First-principles data

tetragonal AlAgSi2S6 (P42/m)
functional: PBE
volume: 24.7 Å³/atom

tetragonal Mn2MgLiTe4 (I-4)
functional: r2SCANh
largest atomic moment: 4.40 μB
magnetisation: 0.41 T
lead of parallel spins over the best other order: 30 meV per magnetic atom